Computed values

Task: estimate the r²SCAN+D3(BJ) result for La4RhAg3 [Pmm2] (-2.25% isotropic strain within the (100) plane).
Answer: density of states within about 0.2 eV of the Fermi level 0.850 states/eV per atom, energy relative to the unstrained cell 6.528 meV/atom and mean in-plane stress, positive in tension -1.656 GPa

Task: estimate the GGA-PBEsol result for SrAuBi [P-6m2].
Answer: density of states within about 0.2 eV of the Fermi level 0.315 states/eV per atom and mean Fermi velocity 3.991 10⁵ m/s

Task: estimate the r2SCAN meta-GGA result for InB4N2P3 [R3m].
Answer: density of states within about 0.2 eV of the Fermi level 0.113 states/eV per atom

Task: estimate the HSE12 result for Ti5Se4 [I4/m] (at 2.5 GPa).
Answer: density of states within about 0.2 eV of the Fermi level 0.472 states/eV per atom

Q: What does r2SCAN meta-GGA give for NbSi2 [P6/mmm] (remark: doubtful)?
A: The density of states within about 0.2 eV of the Fermi level is 0.591 states/eV per atom and the mean Fermi velocity is 6.740 10⁵ m/s.

Q: What does GGA-PBEsol give for BaTaO3 [Pm-3m]?
A: The density of states within about 0.2 eV of the Fermi level is 0.229 states/eV per atom, the shear modulus (Hill average) is 99.92 GPa, the Young's modulus (Hill average) is 256.3 GPa, the elastic constant C11 is 388.3 GPa, the elastic constant C12 is 100.2 GPa and the elastic constant C44 is 77.93 GPa.

Task: estimate the r²SCAN+rVV10 result for Hf2S3Te [P3m1].
Answer: density of states within about 0.2 eV of the Fermi level 0.203 states/eV per atom

Task: estimate the r2SCAN meta-GGA result for HfZr2CoNi2Al3 [Amm2] (+2% biaxial strain in the (001) plane, other dimensions held).
Answer: density of states within about 0.2 eV of the Fermi level 0.650 states/eV per atom, energy relative to the unstrained cell 12.80 meV/atom and mean in-plane stress, positive in tension 6.236 GPa

Task: estimate the GGA-PBEsol result for Nb3Al2Mo4 [P-3m1] (-1.5% [1-100] uniaxial strain).
Answer: density of states within about 0.2 eV of the Fermi level 0.651 states/eV per atom, energy relative to the unstrained cell 2.140 meV/atom and uniaxial stress, positive in tension -2.881 GPa

Task: estimate the DFT-LDA result for MoPt5 [P4/mmm] (keeping the CrPt5 lattice).
Answer: density of states within about 0.2 eV of the Fermi level 1.135 states/eV per atom

Q: What does DFT-LDA give for CuNb [Pm-3m]?
A: The density of states within about 0.2 eV of the Fermi level is 0.665 states/eV per atom and the mean Fermi velocity is 4.204 10⁵ m/s.

Q: What does GGA-PBEsol give for Cr4Al3 [I4/mmm] ((001) biaxial strain, ε_∥ = +1.6%, ε_⊥ = 0) (remark: doubtful)?
A: The density of states within about 0.2 eV of the Fermi level is 0.453 states/eV per atom, the spin polarisation near the Fermi level is 12.43 %, the largest spin moment on one atom is 0.915 μB, the energy relative to the unstrained cell is 7.832 meV/atom and the mean in-plane stress, positive in tension is 6.225 GPa.

Q: What does GGA-PBEsol give for LaVO3 [C2/m] (remark: doubtful: it relaxed to a cell whose proportions differ from the given one's by over 8%)?
A: The density of states within about 0.2 eV of the Fermi level is 0.748 states/eV per atom and the largest spin moment on one atom is 1.087 μB.
Measurements on LaVO3 (distorted perovskite) find an ordered moment of 1.3 μB (for V, 4.2 K, neutron diffraction).

Q: What does BLYP give for MgPdAu6 [I4/mmm] ((001) biaxial strain, ε_∥ = -2.4%, ε_⊥ = 0)?
A: The density of states within about 0.2 eV of the Fermi level is 0.278 states/eV per atom.

Q: What does rMS-RPBEl give for TiNbMo6 [P4/mmm] (+4.5% shear strain between [110] and [001])?
A: The density of states within about 0.2 eV of the Fermi level is 0.594 states/eV per atom.

Task: estimate the rVV10 result for Rb2Sc2Bi2S [I4/mmm].
Answer: density of states within about 0.2 eV of the Fermi level 0.242 states/eV per atom

Task: estimate the rSCAN result for CdHg4Se2Te3 [C2/m] (pressure: 1.5 GPa).
Answer: density of states within about 0.2 eV of the Fermi level 0.426 states/eV per atom

Task: estimate the WC result for Co3Zn4 [R-3m] (keeping the Ir3Zn4 lattice) (remark: doubtful: a control may not isolate what it is meant to, or may not be quite as described).
Answer: density of states within about 0.2 eV of the Fermi level 1.469 states/eV per atom, spin polarisation near the Fermi level -64.77 % and largest spin moment on one atom 1.349 μB

Q: What does BLYP give for Lu3InC [Pm-3m]?
A: The density of states within about 0.2 eV of the Fermi level is 0.144 states/eV per atom.

Q: What does r2SCAN meta-GGA give for TaCrW2C3 [R3m] (pressure: 12 GPa)?
A: The density of states within about 0.2 eV of the Fermi level is 0.489 states/eV per atom.

Q: What does HSE06 hybrid DFT give for CoPd2CuSn4 [P3m1] (keeping the CoAu2CuSn4 lattice)?
A: The density of states within about 0.2 eV of the Fermi level is 0.450 states/eV per atom.

Q: What does GGA-PBEsol give for Cr4Mg2CAs [P-3m1]?
A: The density of states within about 0.2 eV of the Fermi level is 0.989 states/eV per atom, the spin polarisation near the Fermi level is 5.18 %, the shear modulus (Hill average) is 83.93 GPa, the Young's modulus (Hill average) is 208.1 GPa, the elastic constant C11 is 252.0 GPa and the elastic constant C12 is 74.60 GPa.

Task: estimate the DFT-LDA result for PdS [P63/mmc] (+1% biaxial strain in the (0001) plane).
Answer: density of states within about 0.2 eV of the Fermi level 0.499 states/eV per atom, energy relative to the unstrained cell 1.550 meV/atom and mean in-plane stress, positive in tension 1.883 GPa

Q: What does GGA-PBEsol give for Sc3BiN [Pm-3m]?
A: The density of states within about 0.2 eV of the Fermi level is 0.816 states/eV per atom, the shear modulus (Hill average) is 52.97 GPa, the Young's modulus (Hill average) is 136.7 GPa, the elastic constant C11 is 178.7 GPa, the elastic constant C12 is 73.53 GPa and the elastic constant C44 is 53.23 GPa.